compound  system  functional  remark  result
the transition state for diffusion of N into the stepped Mo(321) surface  the most weakly bound atom of an adsorbed layer of 10.8 N atoms/nm² (6 per cell), with the others left on the surface, between its most stable site up to 2.15 Å deep and that 2.15 to 4.3 Å deep  rev-vdW-DF2  a whole plane shifted sideways, so it may depend on the slab's size  lower of the two N vibrational frequencies perpendicular to the path (host atoms fixed) 535 cm-1; frequency ν of the stiffer of the two N vibrations perpendicular to the diffusion path, host held fixed 712 cm-1
an extra N atom in amorphous W4N  in one cell, at the most stable site, with nearby atoms W 2.03, W 2.03, W 2.04, W 2.23, W 2.31 Å away  r2SCAN  a learned potential made the glass  ω$_{min}$ of the three N vibrational modes in the frozen-host approximation 428 cm-1; frequency of the second-lowest of the three nitrogen vibrational modes with the host held fixed 600 cm-1; frequency of the highest of three localized N vibrations with the host held fixed 690 cm-1